- YPt3B (P4mm): r²SCAN mean Y Bader volume 13.4 Å^3, mean Pt Bader volume 19.7 Å^3, mean B Bader volume 6.6 Å^3
- LiScIn$_{4}$S$_{8}$ (R3m): r²SCAN mean Li Bader volume 3.7 Å^3, mean Sc Bader volume 10.2 Å^3, mean In Bader volume 16.2 Å^3, mean S Bader volume 29.3 Å^3
- HfNbMnFe (F-43m): r²SCAN mean Hf Bader volume 13.2 Å^3, mean Nb Bader volume 14.9 Å^3, mean Mn Bader volume 15.3 Å^3, mean Fe Bader volume 15.6 Å^3
- Ca$_{3}$Pd$_{3}$Tl$_{2}$Pb (Amm2): r²SCAN mean Ca Bader volume 14.1 Å^3, mean Pd Bader volume 26.6 Å^3, mean Tl Bader volume 28.5 Å^3, mean Pb Bader volume 29.3 Å^3
- BaCu$_{2}$Sn$_{2}$ (C2/m): r²SCAN mean Ba Bader volume 28.0 Å^3, mean Cu Bader volume 17.2 Å^3, mean Sn Bader volume 30.0 Å^3
- Ru2TaSi (I4/mmm): r²SCAN mean Si Bader volume 12.6 Å^3
- YBi(BO$_{3}$)$_{2}$ (R$\bar{3}$): r²SCAN mean Y Bader volume 12.5 Å^3, mean Bi Bader volume 17.6 Å^3, mean B Bader volume 1.6 Å^3, mean O Bader volume 15.2 Å^3
- Pd5Au2Zn (I4/mmm): r²SCAN mean Pd Bader volume 15.3 Å^3, mean Au Bader volume 17.6 Å^3, mean Zn Bader volume 11.3 Å^3
- NdAg2Si2 (I4/mmm): r²SCAN mean Nd Bader volume 20.0 Å^3, mean Ag Bader volume 19.1 Å^3, mean Si Bader volume 18.7 Å^3
- Sr$_{4}$Cu$_{3}$Au (Pmm2): r²SCAN mean Sr Bader volume 23.2 Å^3, mean Cu Bader volume 32.2 Å^3, mean Au Bader volume 38.8 Å^3
- tetragonal sodium tetrathioantimonate: r²SCAN mean Na Bader volume 10.1 Å^3, mean Sb Bader volume 17.6 Å^3, mean S Bader volume 34.7 Å^3
- NaTe$_{3}$ (P$\bar{3}$c1): r2SCAN+rVV10 mean Na Bader volume 9.9 Å^3, mean Te Bader volume 39.4 Å^3